First-principles data

r2SCAN+rVV10//rev-vdW-DF2 predicts that the reaction Ir(EtCp)(cod)* + O* → Ir(cyclo[C(CHCH3)CHCHCHCH])(cod)* + OH* on Ir(111) (cod: 1,5-cyclooctadiene) (remark: this method puts whole depositions too far uphill) has a reaction energy for separately adsorbed reactants and products of -3.06 eV.

DFT-r2SCAN gives Cl at the Σ27(115)[1-10] STGB in fcc Cu (solute coverage of one atom per 1.00 nm²) (remark: not checked against measurements) a ΔE_seg,FS from substitutional bulk Cu, solute in as-cleaved position, negative if bound of -3.40 eV.

harmonic transition-state theory on optB88-vdW//rev-vdW-DF2 gives the dissociation CoH* → Co* + H* on Co/Si-terminated CoSi(100) (remark: the same calculation in rev-vdW-DF2 missed its lab check on barriers) a decadic logarithm of the forward rate coefficient in s⁻¹ at 200 °C of 8.7, a decadic logarithm of the forward rate coefficient in s⁻¹ at 300 °C of 9.5 and a decadic logarithm of the forward rate coefficient in s⁻¹ at 400 °C of 10.1.

r2SCAN with HSE06 band edges predicts that Ce on Pb's site in Pb2ZrTiO6 in R3m (on the 3a site with 9 O neighbours at a mean 2.77 Å, with the pure elements as reservoirs) (remark: not checked against measurements) has a ΔH_f (E_F = E_VBM + E_g/2) of -5.86 eV and an energetically most favorable charge state, Fermi level halfway between VBM and CBM of 1 e.

rev-vdW-DF2 gives the reaction RuHCl(CO)3* + H* → RuCl(CO)3* + H2* on Al-terminated RuAl(100) (remark: this method puts whole depositions too far uphill) a reaction energy for separately adsorbed reactants and products of 0.26 eV.

rev-vdW-DF2 predicts that the elementary step CHNH2* → CHNH* + H* on the Si-terminated (210) surface of HfSi (cell with b < c < a) has a d(N–H) at the transition state for the bond being cleaved of 1.54 Å, a magnitude of the TS imaginary frequency with the slab atoms held fixed of 1147 cm-1, a Bader charge on the adsorbate in the transition state (net) of -1.41 e and a ZPE(TS) − ZPE(reactant state) of -0.21 eV.

a collision-limit estimate on PBE0-D3(BJ) gives the gas-phase reaction PtI3 → PtI2 + I (remark: not checked against measurements; spin-orbit coupling is treated only roughly) a maximum possible log10 k∞ at 200 °C, k∞ in s⁻¹ of -0.1, a maximum possible log10 k∞ at 300 °C, k∞ in s⁻¹ of 2.5 and a maximum possible log10 k∞ at 400 °C, k∞ in s⁻¹ of 4.3.

transition-state theory on ωB97M(2)//PBE0-D3(BJ) gives the gas-phase reaction BCl2(NHiPr) → BCl2(NH2) + propene (remark: not checked against measurements) a log10(k∞/s⁻¹) at 200 °C of -22.8, a log10(k∞/s⁻¹) at 300 °C of -16.3 and a log10(k∞/s⁻¹) at 400 °C of -11.8.

rev-vdW-DF2 gives an ordered monolayer of the phosphonic acid C4H11O3P (R-PO(OH)2 → RPO3H* + H*, R = butyl, H* on a surface anion) on clean anatase TiO2(101) surface (packing density 5.17 molecules/nm², 2 per supercell) (remark: not checked against measurements; protons moved, so the layer isn't quite the equation's product) a ΔE_rxn per molecule (vs uncoated surface + gas, negative if favourable) of -2.13 eV and an area-normalised energy of reaction between the uncoated substrate and the vapour (negative when exothermic) of -11.0 eV/nm².

PBE0-D3(BJ) on r2SCAN+rVV10 geometries predicts that one CO molecule in amorphous SiO2 with one OH group to six Si (modelled as Si36O75H6) (at one cell's lowest site, centred 3.27 Å from the nearest atom of the undisturbed glass, closest contact C to O 3.13 Å) (remark: not checked against measurements; the glass is a bond-switching model) has a dissolution energy (referenced to the free gas, negative if favorable) of -0.36 eV.

harmonic transition-state theory on rev-vdW-DF2 gives the surface reaction NiI2* → NiI* + I* on the Ni-terminated δ-Ni2Si(100) surface (axes b < a < c) (remark: this method missed its lab check on barriers; no saddle, as the path falls straight to the products) a decadic logarithm of the forward rate coefficient in s⁻¹ at 200 °C of 13.0, a decadic logarithm of the forward rate coefficient in s⁻¹ at 300 °C of 13.1, a decadic logarithm of the forward rate coefficient in s⁻¹ at 400 °C of 13.0 and a base-10 logarithm of the per-site reverse rate constant in s⁻¹ at 300 °C and unit coverages of 10.5.

DFT-HSE06 gives amorphous indium gallium zinc oxide (In:Ga:Zn = 2:3:1 in atomic ratio) with interstitial hydrogen (174-atom supercell, sample 1) (remark: a learned potential made the glass; not checked against measurements; the RPA puts such levels lower in energy) a depth of the (+1/-1) level below the conduction band edge with each charge state at its most stable site and only the hydride counted at -1 of -0.87 eV and an E_CBM − ε(+1/-1), each charge state in its own ground-state site of -0.66 eV.

LAK on r2SCAN geometries gives the nearest metal to an H on metal at an O vacancy holding one H (charge -1; with two electrons trapped on metals) in amorphous In-Ga oxide (In:Ga = 3:1) (remark: such values missed their lab check; a learned potential made the glass; most sites may ionize in a larger cell; some sites include a lasting rearrangement of the glass; most sites are probably less stable than at charge +1) a magnitude of the ⁷¹Ga quadrupole coupling constant C_Q, averaged over 5 sites where the metal is Ga of 16.3 MHz, a lowest absolute value of e²qQ/h (C_Q) for ⁷¹Ga among 5 such sites occupied by gallium of 10.7 MHz, a greatest absolute value of e²qQ/h (C_Q) for ⁷¹Ga among 5 such sites occupied by gallium of 22.9 MHz and a standard deviation (1σ) of the magnitude of the ⁷¹Ga quadrupolar coupling constant C_Q over 5 sites where that atom is Ga of 4.5 MHz.

r2SCAN ΔSCF on r2SCAN+rVV10 geometries gives an N atom (bonded to 2 C and Ta; N-C 1.44 Å, N-Ta 2.06 Å) of intact adsorbed Ta(NMe2)5 on bare (100) face of TiN (surface coverage 0.86 nm⁻²) (remark: its lab check passed, but had no case like this; the hole is probably overscreened in this small cell; a charge-transfer final state, so the main line may lie higher) a N 1s binding energy (referenced to the Fermi level, calibrated to one measured line) of 398.37 eV, a N 1s binding energy shift relative to the substrate peak of 1.15 eV and a core-hole screening contribution to the N 1s BE shift relative to the substrate signal of 1.18 eV.

HSE06 on r2SCAN geometries predicts that an O atom (bonded to 2 In and 1 Ga; 3.76 Å from the defect) at an O vacancy holding one H (charge -1; as H on metal; the missing O was bonded to 2 In and 1 Ga; nearest metals In at 1.9 Å, Ga at 1.9 Å, In at 2.1 Å, Zn at 3.9 Å and Zn at 3.9 Å) in InGaZnO4 in a low-density amorphous state at 5.53 g/cm³ (remark: such values missed their lab check; a learned potential made the glass; metals trap two of the electrons, and in HSE06 such forms are almost never as stable as charge +1) has a C_Q (e²qQ/h) of ¹⁷O of 5.28 MHz.

r2SCAN on r2SCAN+rVV10 geometries predicts that an N atom (in C8H23N4Zr; bonded to 2 C and Zr) of reacted Zr(NMe2)4 (split into C8H23N4Zr (on W) and H (on W)) on bare (110)-oriented tungsten surface (surface coverage 0.88 nm⁻²) (remark: other products may be lower; the hole is probably overscreened in this small cell; a charge-transfer final state, so the main line may lie higher) has a q_Bader(N) with the core hole (hole charge included) of -1.20 e and an increase in the adsorbate's Bader electron population with the core hole (an overestimate of the charge transfer) of 0.80.

DFT-PBEsol gives vacancy-mediated Mg diffusion on the Ga sublattice in GaN (gallium nitride) (path: the lowest for long-range travel within one plane, charge -4) (remark: the pair may not be bound; a rival form or path lies close; not checked against measurements) a volume of migration, defined as +∂E_m/∂p of -2.4 Å^3, a dE_m/dε for in-plane biaxial strain, (001) plane (ε > 0 in tension) of 53 meV/%, a minimum strain derivative of the migration barrier over orientations, uniaxial stress along [100] (tensile strain positive) of -49 meV/% and a maximum strain derivative of the migration barrier over orientations, uniaxial stress along [100] (tensile strain positive) of 117 meV/%.

DFT-r2SCAN gives Cl on O's site next to a vacancy of O in monoclinic ZrO2 in P21/c (charge +3, on the O site with 3 Zr at 2.05 to 2.16 Å) (remark: such values missed their lab check) an initial-state O 1s BE shift vs. pristine bulk (one atom at 3.6 Å from the defect center, lower-valued of 2 distinct environments there) of 0.67 eV, an initial-state O 1s core-level shift (CLS, binding-energy scale) from pristine bulk for one atom in the shell 3.6 Å from the defect center, higher in value of the shell's 2 site classes of 0.92 eV, an initial-state O 1s core-level binding energy shift relative to the pristine crystal for an atom 3.7 Å from the defect center of 0.68 eV, an initial-state O 1s core-level binding energy shift relative to the pristine crystal for an atom 3.8 Å from the defect center of 0.64 eV, an initial-state O 1s core-level binding energy shift relative to the pristine crystal for an atom 4.0 Å from the defect center of 0.84 eV and an initial-state O 1s core-level binding energy shift relative to the pristine crystal for an atom 4.1 Å from the defect center of 0.46 eV.

r2SCAN+rVV10 gives w-Al0.75Sc0.25N:Gd with Gd at 12.5% of cation sites (zero external stress, random alloy modelled by one Al30Sc12Gd6N48 SQS) an effective coordination number (ECN) of Al of 3.9, an average bond length of Al of 1.913 Å, an effective coordination number (ECN) of Gd of 4.1, an average bond length of Gd of 2.247 Å, an effective coordination number (ECN) of Sc of 4.0 and an average bond length of Sc of 2.093 Å.

a collision-limit estimate on r2SCAN-D4//PBE0-D3(BJ) predicts that the gas-phase reaction Mo(NtBu)2(NMe2)2 → Mo(NtBu)2(NMe2) + NMe2 (remark: not checked against measurements) has a maximum possible log10 k∞ at 200 °C, k∞ in s⁻¹ of -12.5, a maximum possible log10 k∞ at 300 °C, k∞ in s⁻¹ of -6.8 and a maximum possible log10 k∞ at 400 °C, k∞ in s⁻¹ of -2.7.

scalar-relativistic LDA predicts that the Fe–Kr pair (neutral atoms, isolated) (lowest-lying state found, unrestricted orbitals) (remark: unlike r2SCAN's) has a net number of unpaired electrons at 0.4 Å of 2 and a net number of unpaired electrons at 1.8 Å of 2.

rev-vdW-DF2//r2SCAN+rVV10 gives the reaction [C2H3O2]* + RuCp2 → C5H5* + [C2H3O2]Ru(C5H5) (RuCp2 = bis(cyclopentadienyl)ruthenium) at a full inhibitor layer of acetic acid (bound by AcOH + OH* → C2H3O2* + H2O; 3.4 per nm²), less one molecule per cell, on amorphous SiO2 with 4.1 OH per nm² (1.45 nm² cell) (remark: not checked against measurements; one patch of a glass that a learned potential made; the slab has a lower form) a reaction energy with the products still adsorbed, referenced to the separated reactants of 1.32 eV and a reaction energy from the separated reactants to the separated products of 2.77 eV.

RPBE + a Boltzmann size-effect model predicts that CaCu4In in F-43m (averaged over orientations, single crystal with fully diffuse surfaces) (remark: not checked against measurements; its bulk resistivity comes from a calculation that missed its lab check) has an electrical resistivity at T = 295 K for a square cross-section interconnect line with 5 nm width of 40.0 uOhm cm, an electrical resistivity at T = 295 K for a square cross-section interconnect line with 10 nm width of 27.4 uOhm cm, an electrical resistivity at T = 295 K for a square cross-section interconnect line with 20 nm width of 21.0 uOhm cm and an electrical resistivity at T = 295 K for a square cross-section interconnect line with 50 nm width of 17.3 uOhm cm.

PBE0-D3(BJ) predicts that the gas-phase reaction Al(CH3CH(CH2)CH3)2(iPr-amd) → Al(CH3CH(CH2)CH3)(iPr-amd) + CH3CH(CH2)CH3 (iPr-amd: N,N'-diisopropylacetamidinate) (remark: not checked against measurements) has a ΔH_r(T = 298 K) of 328.1 kJ mol⁻¹ and an entropy change on reaction at a temperature of 298 K and a pressure of 1 bar of 217 J/(mol K).